Computed values

According to PBE, Lu3Se4Cl (Cc) has a magnetization M of 0.00 μB/atom.